amorphous zinc germanium tin gallium oxide (Zn0.45Ge0.24Sn0.23Ga0.08O1.51) by r²SCAN+rVV10 (remark: a learned potential made the glass) -> ρ 5.489 g cm⁻³, Young's modulus (Y) 96.2 GPa, average cation coordination 4.71, mean bond length ⟨d⟩ 1.957 angstrom, energy of formation -1.71 eV atom⁻¹
amorphous As-Se (49.5 at.% Se, balance As) by a learned potential -> ρ 4.298 g cm⁻³, atomic density 33.65 atoms/nm³, ⟨r⟩ 2.514
amorphous hafnium yttrium tantalum oxide (Hf0.59Y0.31Ta0.1O1.895) by r²SCAN+rVV10 (remark: a learned potential made the glass) -> ρ 8.124 g cm⁻³, Young's modulus (Y) 130 GPa, average cation coordination 6.49, mean bond length ⟨d⟩ 2.167 angstrom, energy of formation -3.71 eV atom⁻¹
amorphous Co-B-Fe-P (24 at.% B, 16 at.% Fe and 16 at.% P, balance Co) by r²SCAN (remark: a learned potential made the glass) -> ρ 7.217 g cm⁻³, ⟨CN⟩ 11.0, mean bond length ⟨d⟩ 2.355 angstrom, energy of formation -0.123 eV atom⁻¹
amorphous Co-Ta (14 at.% Ta, balance Co) by r²SCAN (remark: a learned potential made the glass) -> ρ 10.67 g cm⁻³, ⟨CN⟩ 12.5, mean bond length ⟨d⟩ 2.565 angstrom, energy of formation 0.0691 eV atom⁻¹
amorphous Fe-B-Ni (21 at.% B and 20 at.% Ni, balance Fe) by r²SCAN (remark: a learned potential made the glass) -> ρ 7.592 g cm⁻³, ⟨CN⟩ 12.2, mean bond length ⟨d⟩ 2.451 angstrom, energy of formation -0.00826 eV atom⁻¹
amorphous Se-Sb-Ge (35 at.% Sb and 15 at.% Ge, balance Se) by r²SCAN+rVV10 (remark: a learned potential made the glass) -> ρ 5.188 g cm⁻³, Young's modulus (Y) 23.2 GPa, ⟨CN⟩ 2.75, mean bond length ⟨d⟩ 2.612 angstrom, energy of formation -0.125 eV atom⁻¹
amorphous AlYHfON (24.8 at.% Al, 14.4 at.% Y, 4.4 at.% Hf, 34.4 at.% O and 22 at.% N) by r²SCAN+rVV10 (remark: a learned potential made the glass) -> ρ 4.638 g cm⁻³, Young's modulus (Y) 138 GPa, average cation coordination 4.85, mean bond length ⟨d⟩ 2.073 angstrom, energy of formation -2.67 eV atom⁻¹
amorphous tantalum tellurium oxide (Ta0.45Te0.55O2.225) by r²SCAN+rVV10 (remark: a learned potential made the glass) -> ρ 6.252 g cm⁻³, Young's modulus (Y) 60.1 GPa, average cation coordination 4.80, mean bond length ⟨d⟩ 1.960 angstrom, energy of formation -2.04 eV atom⁻¹
amorphous W40Ti32Zr28 by r²SCAN (remark: a learned potential made the glass) -> ρ 10.31 g cm⁻³, ⟨CN⟩ 12.6, mean bond length ⟨d⟩ 2.984 angstrom, energy of formation 0.205 eV atom⁻¹
amorphous aluminum hafnium scandium tantalum oxide (Al0.38Hf0.32Sc0.16Ta0.14O1.8) by r²SCAN+rVV10 (remark: a learned potential made the glass) -> ρ 6.446 g cm⁻³, Young's modulus (Y) 131 GPa, average cation coordination 5.57, mean bond length ⟨d⟩ 1.987 angstrom, energy of formation -3.45 eV atom⁻¹
amorphous Se-Sb-As (26 at.% Sb and 25 at.% As, balance Se) by r²SCAN+rVV10 (remark: a learned potential made the glass) -> ρ 5.021 g cm⁻³, Young's modulus (Y) 20.5 GPa, ⟨CN⟩ 2.56, mean bond length ⟨d⟩ 2.574 angstrom, energy of formation -0.0897 eV atom⁻¹
amorphous Sb42Ge13Se34Te11 by r²SCAN+rVV10 (remark: a learned potential made the glass) -> ρ 5.502 g cm⁻³, Young's modulus (Y) 26.2 GPa, ⟨CN⟩ 2.84, mean bond length ⟨d⟩ 2.706 angstrom, energy of formation -0.0653 eV atom⁻¹
amorphous Ta39La33Hf28 oxide by r²SCAN+rVV10 (remark: a learned potential made the glass) -> ρ 7.620 g cm⁻³, Young's modulus (Y) 92.8 GPa, average cation coordination 6.38, mean bond length ⟨d⟩ 2.208 angstrom, energy of formation -3.48 eV atom⁻¹
amorphous Ge-Zr-O (cation ratio Ge:Zr = 53:47) by r²SCAN+rVV10 (remark: a learned potential made the glass) -> ρ 4.701 g cm⁻³, Young's modulus (Y) 91.5 GPa, average cation coordination 5.30, mean bond length ⟨d⟩ 1.981 angstrom, energy of formation -2.61 eV atom⁻¹
amorphous SiYTaON (23.4 at.% Si, 9.3 at.% Y, 4.5 at.% Ta, 44.6 at.% O and 18.2 at.% N) by a learned potential -> ρ 4.058 g cm⁻³, atomic density 74.95 atoms/nm³, mean coordination of the cations 4.78
amorphous Se-Ge-S-Te (25 at.% Ge, 14 at.% S and 14 at.% Te, balance Se) by r²SCAN+rVV10 (remark: a learned potential made the glass) -> ρ 4.129 g cm⁻³, Young's modulus (Y) 15.3 GPa, ⟨CN⟩ 2.51, mean bond length ⟨d⟩ 2.393 angstrom, energy of formation -0.149 eV atom⁻¹
amorphous ZrSiAlON (25.9 at.% Zr, 7.4 at.% Si, 3.7 at.% Al, 44.7 at.% O and 18.3 at.% N) by r²SCAN+rVV10 (remark: a learned potential made the glass) -> ρ 4.836 g cm⁻³, Young's modulus (Y) 140 GPa, average cation coordination 5.56, mean bond length ⟨d⟩ 2.061 angstrom, energy of formation -2.86 eV atom⁻¹
amorphous hafnium aluminum lanthanum oxide (Hf0.38Al0.37La0.25O1.69) by r²SCAN+rVV10 (remark: a learned potential made the glass) -> ρ 6.590 g cm⁻³, Young's modulus (Y) 117 GPa, average cation coordination 5.87, mean bond length ⟨d⟩ 2.147 angstrom, energy of formation -3.57 eV atom⁻¹
amorphous hafnium tantalum oxide (Hf0.6Ta0.4O2.2) by r²SCAN+rVV10 (remark: a learned potential made the glass) -> ρ 8.631 g cm⁻³, Young's modulus (Y) 130 GPa, average cation coordination 6.14, mean bond length ⟨d⟩ 2.062 angstrom, energy of formation -3.43 eV atom⁻¹
amorphous Hf59Al35Si6 oxide by r²SCAN+rVV10 (remark: a learned potential made the glass) -> ρ 7.257 g cm⁻³, Young's modulus (Y) 140 GPa, average cation coordination 5.67, mean bond length ⟨d⟩ 2.003 angstrom, energy of formation -3.51 eV atom⁻¹
amorphous AlSiBON (20.4 at.% Al, 15.4 at.% Si, 2.7 at.% B, 53.5 at.% O and 8 at.% N) by r²SCAN+rVV10 (remark: a learned potential made the glass) -> ρ 2.811 g cm⁻³, Young's modulus (Y) 122 GPa, average cation coordination 4.16, mean bond length ⟨d⟩ 1.729 angstrom, energy of formation -2.77 eV atom⁻¹
amorphous B-doped Al2O3 (24 cation % B) by r²SCAN+rVV10 (remark: a learned potential made the glass) -> ρ 2.896 g cm⁻³, Young's modulus (Y) 135 GPa, average cation coordination 4.24, mean bond length ⟨d⟩ 1.735 angstrom, energy of formation -3.04 eV atom⁻¹
amorphous tin gallium zinc oxide (Sn0.54Ga0.36Zn0.1O1.72) by r²SCAN+rVV10 (remark: a learned potential made the glass) -> ρ 6.118 g cm⁻³, Young's modulus (Y) 131 GPa, average cation coordination 5.33, mean bond length ⟨d⟩ 2.009 angstrom, energy of formation -1.82 eV atom⁻¹